We ran harmonic transition-state theory on rev-vdW-DF2 on the reaction of adsorbed MoO2Cl2 with adsorbed H to form adsorbed MoO2Cl and adsorbed HCl on the Si-terminated (110) facet of Mo3Si (remark: this method missed its lab check on barriers) and found that its lg(k_f/s⁻¹) at 200 °C, site-normalised, unit coverages is 2.1, its lg(k_f/s⁻¹) at 300 °C, site-normalised, unit coverages is 4.2, its lg(k_f/s⁻¹) at 400 °C, site-normalised, unit coverages is 5.7 and its log10 of the reverse reaction rate per site in s⁻¹ at unit coverages and 300 °C is 8.7.

When the reaction O-H* + Ru(PhEt)(Et-chd) → O-Ru(PhEt)(Et-chd·H)* (Ru(PhEt)(Et-chd) = (1-ethyl-1,4-cyclohexadiene)(ethylbenzene)ruthenium) at a full inhibitor layer of (dimethylamino)trimethylsilane (bound by SiMe3(NMe2) + H* → SiC3H9* + C2H7N; 0.7 per nm²) on methylated amorphous SiO2 (a model of SiOCH), with 2.8 Si-CH3 and 1.4 OH per nm² (1.45 nm² cell) is calculated with ωB97M-V//r²SCAN+rVV10 (remark: not checked against measurements; a spectator ligand has slipped on or left its metal; one patch of a glass that a learned potential made; the slab may have a lower form), the transition-state energy relative to the separated reactants is 1.49 eV and the ΔE_TS = E_TS(with inhibitor) − E_TS(without inhibitor), best site on each surface is 1.01 eV.

When orthorhombic LaNiGa2 (space group Cmmm) (r2SCAN cell and atomic positions, with b > c > a) is calculated with r²SCAN + Boltzmann transport with a constant mean free path (remark: this method missed its lab check; the bands' parts of the mean Hall coefficient nearly cancel, so unequal scattering could change even its sign; so anisotropic that a polycrystal's value can lie far from the mean), the Hall carrier concentration n_H at 295 K (from the magnitude of the mean R_H) is 6.86 ×10²² cm⁻³ and the 295 K Hall mobility per nm of MFP is 0.645 cm2/V·s.

We ran PBE0-D3(BJ)//ωB97X-D3(BJ) on the gas-phase dissociative ionization e⁻ + Si2F6 → SiF3SiF2⁺ + F + 2 e⁻ (parent molecule: hexafluorodisilane) (remark: not checked against measurements) and found that its minimum energy thermochemically required for the reaction at 0 K is 14.92 eV.

We ran r²SCAN molecular dynamics on the recoil ejection of NH4 from the surface of rearranged form of amorphous Si3N4 with NH2 and NH, then modified (added HCl: 5.2 per nm²) (kick along the outward normal to the group NH4 as a whole, which has no covalent bonds to the surface and whose N lies 1.01 Å below the highest atom, 1.16 nm² cell at 0 K, one trajectory after a recoil of 5.975 eV) (remark: a learned potential made the glass) and found that its normal kinetic energy of NH4 at 6.73 fs is 5.81 eV, its normal kinetic energy of NH4 at 13.57 fs is 5.36 eV, its normal kinetic energy of NH4 at 20.3 fs is 4.82 eV, its normal kinetic energy of NH4 at 26.74 fs is 4.33 eV, its normal kinetic energy of NH4 at 34.7 fs is 3.79 eV and its normal kinetic energy of NH4 at 42.68 fs is 3.34 eV.

We ran r²SCAN+rVV10 on acetylacetone (enol) adsorbed on fluorinated monoclinic HfO2(-111), with 18.3 F per nm² (coverage 0.76 per nm², intact) (remark: the surface is metastable, as it has a lower form; a bond of the surface opens) and found that its surface preparation energy (distortion to the adsorption geometry) is 2.22 eV, its adsorbate contribution to the deformation energy is 1.13 eV, its interaction energy between the distorted adsorbate and distorted surface is -4.87 eV and its adsorption energy contribution from nonlocal vdW correlation is -0.32 eV.

We ran RPBE on rescaled PBEsol geometries on O atom adsorption on the (111) surface of cubic copper (space group Fm-3m) (O in a mid-terrace hcp site on unreconstructed vicinal (332), coordinated to 3 terrace Cu, close-packed B-type steps (triangular microfacet), terrace width 11.7 Å, one O per 7.6 Å of step) (remark: not checked against measurements) and found that its energy relative to the most stable terrace site is 0.08 eV.

We ran r²SCAN+rVV10//rev-vdW-DF2 on the N-transfer step from adsorbed N2O to the Mo(110) surface, N2O* → NO* + N* (remark: the same calculation in rev-vdW-DF2 missed its lab check; it probably has a faster way to split; only an estimate, as no saddle converged; a reactant or product has no intact minimum) and found that its transition-state energy relative to the gas-phase reactant is -2.60 eV.

When the H + Ca system (two neutral atoms in free space) (lowest state found, φ defined by V(r) = (Z_1Z_2e²/4πε_0r)φ(r)) is calculated with scalar-relativistic r²SCAN (remark: not checked against measurements), the V(r)/[Z₁Z₂e²/(4πε₀r)] at a separation of 0.25 Å is 0.305, the V(r)/[Z₁Z₂e²/(4πε₀r)] at a separation of 0.3 Å is 0.258, the V(r)/[Z₁Z₂e²/(4πε₀r)] at a separation of 0.35 Å is 0.216, the V(r)/[Z₁Z₂e²/(4πε₀r)] at a separation of 0.4 Å is 0.180, the V(r)/[Z₁Z₂e²/(4πε₀r)] at a separation of 0.45 Å is 0.150 and the V(r)/[Z₁Z₂e²/(4πε₀r)] at a separation of 0.5 Å is 0.125.

When gaseous InH2(iPr)⁻ (doublet, anion of: dihydrido(isopropyl)indium) is calculated with ωB97X-D3(BJ), the ZPE correction is 2.785 eV.

We ran rev-vdW-DF2//r²SCAN+rVV10 on the etch step (*Ge)(*Si)SiF2 → the surface without it + SiF2(g) (SiF2 leaving; once the site has reacted with 1 F2; Ge in place of one of the site's Si neighbours) on Si(100)-(2×1), with one F on each dimer atom (1.18 nm² cell) (remark: not checked against measurements) and found that its reaction energy with the products still adsorbed is 2.09 eV.

When the gas-phase reaction SnMe3(CH2tBu) → SnMe3 + CH2tBu is calculated with a collision-limit estimate on PBE0-D3(BJ) (remark: not checked against measurements), the upper bound on log10(k∞/s⁻¹) at 200 °C is -9.9, the upper bound on log10(k∞/s⁻¹) at 300 °C is -4.6 and the upper bound on log10(k∞/s⁻¹) at 400 °C is -1.0.